Calculated properties

[optB88-vdW//rev-vdW-DF2] cleavage of ZrBr3* into ZrBr2* + Br* on a D0₂₃ ZrAl3(110) slab terminated by Al (remark: the same calculation in rev-vdW-DF2 missed its lab check): activation energy from the adsorbed reactant = 0.27 eV
[optB88-vdW//rev-vdW-DF2] reaction Ru(PF3)* → Ru* + PF3* on Ru(0001) precovered with 5.9 CO per nm², in-plane cell area 1.02 nm² (remark: the same calculation in rev-vdW-DF2 missed its lab check on clean surfaces' barriers; a bond is so stretched that an adsorbate may be little more than its pieces; a ligand is bound by another atom than usual): activation energy from the adsorbed reactant = 0.30 eV
[RPBE//rev-vdW-DF2] the reaction MoOCl4* → MoCl4* + O* on Si-terminated tetragonal MoSi2(112) precovered with 7.3 H per nm², 1.24 nm² cell (remark: the layer rearranges into a higher form than its reference, and a lower one may exist; the barrier may be too high, as the path starts above the reactants' lowest state; the surface itself rearranges): activation energy from the adsorbed reactant = 1.50 eV
[RPBE//rev-vdW-DF2] reaction MoO2(acac)2* → MoO2(acac)* + acac* on Mo(321) precovered with 7.8 O per nm², 1.67 nm² cell, acac: acetylacetonate (remark: DFT didn't follow the whole path): activation energy from the adsorbed reactant = 1.22 eV, transition-state level on the energy profile, with the gas-phase reactant as zero = 0.39 eV
[optB88-vdW//rev-vdW-DF2] elementary step CH3CH2CH3* → CH3CH2CH2* + H* on the Al/Cu-terminated θ-CuAl2(101) surface (remark: the same calculation in rev-vdW-DF2 missed its lab check): activation energy from the adsorbed reactant = 1.65 eV, transition-state level on the energy profile, with the gas-phase reactant as zero = 1.31 eV
[optB88-vdW//rev-vdW-DF2] reaction Ta((CH3)3CN)(HN(CH3)2)(N(CH3)2)2(NH2)* → Ta((CH3)3CN)(N(CH3)2)2(NH2)* + HN(CH3)2* on N-terminated ε-TaN(10-11) (remark: the same calculation in rev-vdW-DF2 missed its lab check; the barrier may be too low, as DFT didn't follow the whole path): activation energy from the adsorbed reactant = 0.01 eV
[optB88-vdW//rev-vdW-DF2] CH3CH2CHC* dissociation to CH3CHCHC* + H* at the (100) surface of rhodium (remark: the same calculation in rev-vdW-DF2 missed its lab check): activation energy from the adsorbed reactant = 0.55 eV
[r²SCAN+rVV10//rev-vdW-DF2] HCl* → Cl* + H* on Si-terminated TaSi2(10-12) with 9.2 Cl/nm² preadsorbed, in-plane cell area 1.53 nm² (remark: the same calculation in rev-vdW-DF2 missed its lab check on clean surfaces' barriers; the surface itself rearranges; the layer has a lower arrangement that the search missed; the layer rearranges into a higher form than its reference, and a lower one may exist; may include a further rebuilding of the surface; the layer is metastable): activation energy from the adsorbed reactant = 1.24 eV
[rev-vdW-DF2] loss of one H atom from adsorbed C2H2 to the surface, forming CHC* and H*, on Al-terminated NiAl(100) (remark: this method missed its lab check): activation energy from the adsorbed reactant = 1.39 eV, transition-state level on the energy profile, with the gas-phase reactant as zero = -1.72 eV
[r²SCAN+rVV10//rev-vdW-DF2] dissociation step *Hf(NH)I4 → *HfI4 + *NH on the (100) facet of HfN terminated by both Hf and N (remark: the same calculation in rev-vdW-DF2 missed its lab check; the saddle has no imaginary mode on a rigid slab): activation energy from the adsorbed reactant = 2.07 eV
[optB88-vdW//rev-vdW-DF2] Mo3Si(110) surface reaction MoBr3* → MoBr2* + Br* (Si-terminated slab, 17.7 at./nm² of preadsorbed Si), in-plane cell area 1.35 nm² (remark: the same calculation in rev-vdW-DF2 missed its lab check on clean surfaces' barriers; the surface itself rearranges; an adsorbed state may be short-lived; the search may have missed a lower arrangement of the layer): activation energy from the adsorbed reactant = 0.14 eV
[RPBE//rev-vdW-DF2] surface reaction Ir(CH2CHCH2)(CO)3_ads → Ir(CH2CHCH)(CO)3_ads + H_ads on Ir(111) with 5.6 × 10¹⁴ cm⁻² of preadsorbed CO, in-plane cell area 1.61 nm² (remark: a bond is so stretched that an adsorbate may be little more than its pieces; a ligand is bound by another atom than usual; an adsorbed state may be short-lived; the barrier may be far too high, as the path may not begin at the reactant's lowest pose): activation energy from the adsorbed reactant = 1.14 eV
[optB88-vdW//rev-vdW-DF2] the reaction SiCl2F* → SiClF* + Cl* on Si/Ti-terminated Ti5Si3(0001) (remark: the same calculation in rev-vdW-DF2 missed its lab check; the program warned about an electronic state): activation energy from the adsorbed reactant = 0.81 eV
[RPBE//rev-vdW-DF2] reaction Mo((CH3)3CNH)((CH3)3CN)(NH)* → Mo((CH3)3CNH)((CH3)3CN)N* + H* on Mo/N-terminated β-Mo2N(001): activation energy from the adsorbed reactant = 0.92 eV
[optB88-vdW//rev-vdW-DF2] elementary step Al(CH3)3* ⟶ Al(CH3)2* + CH3* on RuAl(100) (Al termination) precovered with 11.2 CO/nm², in-plane cell area 1.07 nm² (remark: the same calculation in rev-vdW-DF2 missed its lab check on clean surfaces' barriers; it may split as it lands; the surface itself rearranges; the layer rearranges into a higher form than its reference, and a lower one may exist; the path may rise further; only an estimate, as no saddle converged): activation energy from the adsorbed reactant = 4.63 eV
[RPBE//rev-vdW-DF2] reaction Si2H6* → 2 SiH3* on Si-terminated CoSi2(111) precovered with 2.7 (Cp) per nm², in-plane cell area 1.49 nm² (remark: the barrier may be far too high, as the path may not begin at the reactant's lowest pose; the layer rearranges into a higher form than its reference, and a lower one may exist; the search may have missed a lower arrangement of the layer; the reactant is unbound in this method, so this means little): activation energy from the adsorbed reactant = 1.73 eV
[r²SCAN+rVV10//rev-vdW-DF2] elementary step Ni(CO)4* → Ni(CO)3* + CO* on NiSi(111) (Ni/Si termination) precovered with 3.5 CH3 per nm², in-plane cell area 1.16 nm² (remark: the same calculation in rev-vdW-DF2 missed its lab check on clean surfaces' barriers; the layer rearranges into a higher form than its reference, and a lower one may exist): activation energy from the adsorbed reactant = 0.37 eV, transition-state level on the energy profile, with the gas-phase reactant as zero = -0.07 eV
[optB88-vdW//rev-vdW-DF2] reaction AlCpCl2* → AlCl2* + (Cp)* on Al-terminated Ni2Al3(10-11) (remark: the same calculation in rev-vdW-DF2 missed its lab check): activation energy from the adsorbed reactant = 0.30 eV, transition-state level on the energy profile, with the gas-phase reactant as zero = -2.29 eV
[rev-vdW-DF2] the reaction AlH2(acac)* → AlH2* + acac* on Pt(111), acac: acetylacetonate (remark: this method missed its lab check; the path may rise further; only an estimate, as no saddle converged; further bonds break past the saddle): activation energy from the adsorbed reactant = 0.09 eV, transition-state level on the energy profile, with the gas-phase reactant as zero = -0.22 eV
[RPBE//rev-vdW-DF2] the reaction SiH2Br2* → SiHBr2* + H* on W(110) (remark: it probably has a faster way to split; the saddle is mainly another motion than the bond's breaking; further bonds break past the saddle): activation energy from the adsorbed reactant = 0.27 eV, transition-state level on the energy profile, with the gas-phase reactant as zero = -1.56 eV
[rev-vdW-DF2] surface step Ni(CH3N(CH3)CH2CHN(CH3)CH3)Cl2* → NiCl2* + CH3N(CH3)CH2CHN(CH3)CH3* on the Ni(111) surface (remark: this method missed its lab check; the barrier may be far too high, as the path may not begin at the reactant's lowest pose): activation energy from the adsorbed reactant = 0.97 eV